First-principles data

According to r2SCAN+rVV10, VSbSe3 (No. 62) has a rms displacement along one axis at 298 K (V) of 0.093 Å, a rms displacement along one axis at 298 K (Sb) of 0.128 Å and a rms displacement along one axis at 298 K (Se) of 0.105 Å. At the DFT (r2SCAN) level, tetragonal barium tungsten oxide shows a rms displacement along one axis at 298 K (Ba) of 0.095 Å, a rms displacement along one axis at 298 K (W) of 0.090 Å and a rms displacement along one axis at 298 K (O) of 0.119 Å. According to DFT (r2SCAN), CsCu3O2 (No. 164) has a rms displacement along one axis at 298 K (Cs) of 0.183 Å, a rms displacement along one axis at 298 K (Cu) of 0.137 Å and a rms displacement along one axis at 298 K (O) of 0.146 Å. According to r2SCAN+rVV10, Ba2SnS4 (No. 14) has a rms displacement along one axis at 298 K (Ba) of 0.129 Å, a rms displacement along one axis at 298 K (Sn) of 0.111 Å and a rms displacement along one axis at 298 K (S) of 0.131 Å. According to r2SCAN+U, Ca2MoF8 (C2/m) has a rms displacement along one axis at 298 K (Ca) of 0.097 Å, a rms displacement along one axis at 298 K (Mo) of 0.084 Å and a rms displacement along one axis at 298 K (F) of 0.116 Å. According to r2SCAN+rVV10, AcHICl (No. 160) has a rms displacement along one axis at 298 K (Ac) of 0.110 Å, a rms displacement along one axis at 298 K (H) of 0.170 Å, a rms displacement along one axis at 298 K (I) of 0.129 Å and a rms displacement along one axis at 298 K (Cl) of 0.130 Å. At the DFT (r2SCAN) level, Ba3MgSb2O9 (P63/mmc) shows a rms displacement along one axis at 298 K (Ba) of 0.085 Å, a rms displacement along one axis at 298 K (Mg) of 0.074 Å, a rms displacement along one axis at 298 K (Sb) of 0.059 Å and a rms displacement along one axis at 298 K (O) of 0.093 Å. According to DFT (r2SCAN), PtSe (No. 131) has a rms displacement along one axis at 298 K (Pt) of 0.084 Å and a rms displacement along one axis at 298 K (Se) of 0.079 Å. According to DFT (r2SCAN), barium digermanide (BaGe2) (No. 62) has a rms displacement along one axis at 298 K (Ba) of 0.118 Å and a rms displacement along one axis at 298 K (Ge) of 0.123 Å. At the DFT (r2SCAN) level, GdVO4 (P4/nbm) shows a rms displacement along one axis at 298 K (Gd) of 0.067 Å, a rms displacement along one axis at 298 K (V) of 0.068 Å and a rms displacement along one axis at 298 K (O) of 0.084 Å. At the r2SCAN+U level, CuMn2CrO6 (No. 1) shows a rms displacement along one axis at 298 K (Cu) of 0.071 Å, a rms displacement along one axis at 298 K (Mn) of 0.060 Å, a rms displacement along one axis at 298 K (Cr) of 0.058 Å and a rms displacement along one axis at 298 K (O) of 0.071 Å. According to DFT (r2SCAN), Heusler Rh2MnGe (No. 225) has a rms displacement along one axis at 298 K (Rh) of 0.068 Å, a rms displacement along one axis at 298 K (Mn) of 0.067 Å and a rms displacement along one axis at 298 K (Ge) of 0.071 Å. At the DFT (r2SCAN) level, FePd5 (No. 189) shows a rms displacement along one axis at 298 K (Fe) of 0.090 Å and a rms displacement along one axis at 298 K (Pd) of 0.076 Å. According to r2SCAN+rVV10, Ba2CaBi2 (No. 36) has a rms displacement along one axis at 298 K (Ba) of 0.139 Å, a rms displacement along one axis at 298 K (Ca) of 0.126 Å and a rms displacement along one axis at 298 K (Bi) of 0.129 Å. At the DFT (r2SCAN) level, BaAl4As2O12 (I4/m) shows a rms displacement along one axis at 298 K (Ba) of 0.083 Å, a rms displacement along one axis at 298 K (Al) of 0.057 Å, a rms displacement along one axis at 298 K (As) of 0.049 Å and a rms displacement along one axis at 298 K (O) of 0.064 Å. According to DFT (r2SCAN), ZrSnO4 (Cmmm) has a rms displacement along one axis at 298 K (Zr) of 0.061 Å, a rms displacement along one axis at 298 K (Sn) of 0.056 Å and a rms displacement along one axis at 298 K (O) of 0.075 Å. According to DFT (r2SCAN), TmCuS2 (No. 62) has a rms displacement along one axis at 298 K (Tm) of 0.087 Å, a rms displacement along one axis at 298 K (Cu) of 0.129 Å and a rms displacement along one axis at 298 K (S) of 0.090 Å. According to DFT (r2SCAN), cubic Laves phase lanthanum dialuminide has a rms displacement along one axis at 298 K (La) of 0.084 Å and a rms displacement along one axis at 298 K (Al) of 0.090 Å. At the DFT (r2SCAN) level, DyNiB4 (No. 139) shows a rms displacement along one axis at 298 K (Dy) of 0.061 Å, a rms displacement along one axis at 298 K (Ni) of 0.057 Å and a rms displacement along one axis at 298 K (B) of 0.064 Å. At the r2SCAN+rVV10 level, Ag2In2TeSe3 (C2) shows a rms displacement along one axis at 298 K (Ag) of 0.206 Å, a rms displacement along one axis at 298 K (In) of 0.138 Å, a rms displacement along one axis at 298 K (Te) of 0.144 Å and a rms displacement along one axis at 298 K (Se) of 0.145 Å. According to DFT (r2SCAN), Nb3Ni3C (No. 227) has a rms displacement along one axis at 298 K (Nb) of 0.075 Å, a rms displacement along one axis at 298 K (Ni) of 0.074 Å and a rms displacement along one axis at 298 K (C) of 0.066 Å. According to DFT (r2SCAN), BiCuO3 (No. 62) has a rms displacement along one axis at 298 K (Bi) of 0.085 Å, a rms displacement along one axis at 298 K (Cu) of 0.084 Å and a rms displacement along one axis at 298 K (O) of 0.108 Å. According to DFT (r2SCAN), ordered Sr0.8Ca0.2O (No. 87) has a rms displacement along one axis at 298 K (Sr) of 0.075 Å, a rms displacement along one axis at 298 K (Ca) of 0.083 Å and a rms displacement along one axis at 298 K (O) of 0.088 Å. At the r2SCAN+rVV10 level, zinc-blende indium monoantimonide shows a rms displacement along one axis at 298 K (In) of 0.126 Å and a rms displacement along one axis at 298 K (Sb) of 0.116 Å.